Calculated properties

| formula | case | method | remark | bond length S-H [Å] | shortest bond length S-Zn [Å] | longest bond length S-Zn [Å] | hydrogen-bond length from H to its acceptor (donated to Br) [Å] |
|---|---|---|---|---|---|---|---|
| bare zinc-blende ZnS(110) | surface S atom (bonded to H and 3 Zn; donating an H bond to Br; 0.2 Å below the adsorbate-free surface's top heavy atom) beside reacted HBr (split into Br (on Zn) and H (on S)), coverage 0.82 per nm² | r2SCAN+rVV10 | other products may be lower | 1.45 | 2.31 | 2.41 | 2.00 |